tetragonal copper indium diselenide (110) with a cubic copper(I) iodide (110) overlayer by r2SCAN+rVV10 → work of separation 0.730 J/m², shortest distance across 2.33 Å, interface dipole -0.155 eV
In5P3S3 (Cm) by HSE06 → calculated band gap 1.81 eV
interface of Ba$_{0.5}$Pb$_{0.5}$Zr$_{0.5}$Ti$_{0.5}$O$_3$ with lanthanum scandate, pseudomorphic on LaScO$_3$(001) by a dielectric-dependent hybrid with spin–orbit coupling → hole barrier from the first layer into the second 0.596 eV, calculated first layer's gap 3.46 eV, calculated second layer's gap 6.17 eV
tetragonal calcium peroxide (001) with an antifluorite sodium telluride (110) overlayer by r2SCAN+rVV10 → work of separation 0.566 J/m², shortest distance across 2.00 Å, interface dipole 0.228 eV
tetragonal InGaAs$_2$(001) [zincblende (100)] on an orthorhombic palladium diselenide (001) substrate by r2SCAN+rVV10 with HSE06 band edges → valence offset (film less substrate) 0.369 eV
Pm-3m ScPt3(100) on P4/nmm BiOBr(001) by r2SCAN+rVV10 with HSE06 band edges (remark: this method failed a lab check: a barrier's change between two metals on one substrate) → electron barrier -0.447 eV, hole barrier 3.24 eV
CaI2 on ZrS3 by r2SCAN+rVV10 with HSE06 band edges → electron barrier from the lower sheet into the upper 2.18 eV
γ-Bi$_2$MoO$_6$(110) with a fcc platinum(100) overlayer by r2SCAN+rVV10 with HSE06 band edges (remark: this method failed a lab check: a barrier's change between two metals on one substrate) → electron barrier 0.814 eV, hole barrier 2.23 eV
P6/mmm ScB2(10-11) on P-3m1 CaCd2As2(0001) by r2SCAN+rVV10 → shortest distance across 2.36 Å, interface dipole 0.133 eV
hexagonal tungsten diselenide (0001) with a cubic magnesium aluminate (111) overlayer by r2SCAN+rVV10 → work of separation 0.742 J/m², shortest distance across 2.41 Å, interface dipole -0.305 eV
silver(111)–1L gallium(II) sulfide interface by r2SCAN+rVV10 with HSE06 band edges (remark: this method failed a lab check: a barrier's change between two contacts, against spectra) → electron barrier 0.486 eV, hole barrier 2.79 eV
perovskite lanthanum rhodate (110) with a D022 NbGa$_3$(112) overlayer by r2SCAN+rVV10 → shortest distance across 1.91 Å, interface dipole 1.38 eV